SrHfZnCd3Sb4 in Pm
functional: DFT (PBEsol)
E_form: -0.2 eV atom⁻¹

CrTaO4 in I41md
functional: DFT (PBEsol)
E_form: -2.5 eV atom⁻¹